Computed values

Si substituting for Ga in a sheet of GaTeCl (1 in 12) was studied in DFT-r2SCAN, where its substitution energy E_sub equals 1.88 eV.

Within vdW-DF-C09, a Cr_Mo center (next to 6 Se) in MoSeTe (P6̄m2, No. 187) (1 in 8) (remark: doubtful: it includes the strain energy of another functional's geometry) is found to have a substitution energy E_sub of 0.95 eV.

A P_O center (1-fold site) in SnZn₄SiO₈ (F4̄3m, No. 216) (1 in 32) was studied in MACE-MPA-0 (machine-learned potential), where its substitution energy E_sub equals 4.85 eV.

An O_N center (site 4 of 4) in GeSi₂N₄ (P2₁/m, No. 11) (1 in 16) was studied in DFT (LDA), where its substitution energy E_sub equals 0.58 eV.

Within DFT-PBEsol, a Mg_Ag center in AgCoY₂Sb₂ (R3m, No. 160) (1 in 4) is found to have a substitution energy E_sub of 1.55 eV.

Within DFT-r2SCAN, a N_Ge center in GeSi₅ (P2/m, No. 10) (1 in 4) (remark: doubtful: it includes the strain energy of another functional's geometry) is found to have a substitution energy E_sub of 1.16 eV.

Within rVV10, N substituting for S (site 5 of 6) in NbSnS3Se (Cm) (1 in 18) is found to have a substitution energy E_sub of 1.46 eV.

Sn substituting for Al in AgAlTe2 (R3m) (1 in 7) was studied in PET-OMat-S (machine-learned potential), where its substitution energy E_sub equals 0.09 eV.

Within DFT (LDA), a Pb_Al center (4-fold site) in Al₃Cs (F222, No. 22) (1 in 18) (remark: doubtful: it includes the strain energy of another functional's geometry) is found to have a substitution energy E_sub of -0.02 eV.

Within DFT-r2SCAN, a Ge_Si center in sillimanite (Al₂SiO₅) (1 in 4) (remark: doubtful) is found to have a substitution energy E_sub of 3.90 eV.

Within DFT-PBEsol, a Cd_Al center (site 1 of 2) in AlF₃ (Cmcm, No. 63) (1 in 6) (remark: doubtful) is found to have a substitution energy E_sub of 8.99 eV.

Within DFT-r2SCAN, a Sb_S center in S (P3₁21, No. 152) (1 in 27) (remark: doubtful: it includes the strain energy of another functional's geometry) is found to have a substitution energy E_sub of 0.37 eV.

Sb substituting for Te (site 3 of 3) in WMoSeTe3 (P3m1) (1 in 12) was studied in DFT-PBE (remark: doubtful: it includes the strain energy of another functional's geometry), where its substitution energy E_sub equals 1.17 eV.

A H_N center (next to 3 Ti and 3 Zr) in Ti₂Zr₂CN₃ (R3̄m, No. 166) (1 in 12) was studied in DFT (LDA) (remark: doubtful: it includes the strain energy of another functional's geometry), where its substitution energy E_sub equals 2.58 eV.

Within MACE-MPA-0 (machine-learned potential), Cu substituting for Ni (next to 4 Ga and 8 Ni) in Ni6GaSi (P4/mmm) (1 in 24) is found to have a substitution energy E_sub of 0.26 eV.

Within DFT-PBEsol, a P_O center (site 1 of 2) in AlGaO₃ (R32, No. 155) (1 in 24) is found to have a substitution energy E_sub of 8.43 eV.

An Al_Si center in ordered Ge₀.₅Si₀.₅O₂ (Cmmm, No. 65) (1 in 8) was studied in PET-MAD-S 1.6 (machine-learned potential), where its substitution energy E_sub equals 0.58 eV.

A Zr_Sc center in ScLa₃Ge₃ (P6̄m2, No. 187) (1 in 4) was studied in DFT-r2SCAN, where its substitution energy E_sub equals 1.01 eV.

S substituting for Br in Mg3F2Br4 (I4/mmm) (1 in 16) was studied in MACE-MPA-0 (machine-learned potential), where its substitution energy E_sub equals 1.58 eV.

Within DFT (LDA), an In_Zn center (site 2 of 2) in Zn₂MgO₃ (R3, No. 146) (1 in 8) (remark: doubtful: it includes the strain energy of another functional's geometry) is found to have a substitution energy E_sub of 1.10 eV.

An Al_Zn center (site 2 of 2) in ordered Mg₀.₂₅Zn₀.₇₅O (I4̄2m, No. 121) (1 in 12) was studied in SevenNet-l3i5+D3(BJ) (machine-learned potential), where its substitution energy E_sub equals -3.01 eV.

Within r²SCAN+D3(BJ)-ATM, a Si_N center (site 6 of 6) in Al₃GaIn₂N₆ (P3m1, No. 156) (1 in 18) (remark: doubtful: it includes the strain energy of another functional's geometry) is found to have a substitution energy E_sub of 5.49 eV.

Vanadium at the tungsten position (next to 6 Se) in WSSe (P6̄m2, No. 187) (1 in 12) was studied in DFT-PBEsol (remark: doubtful: it includes the strain energy of another functional's geometry), where its substitution energy E_sub equals -0.34 eV.

Mn substituting for Cr in CuAlCr4S8 (I-4m2) (1 in 8) was studied in SevenNet-l3i5 (machine-learned potential), where its substitution energy E_sub equals 0.58 eV.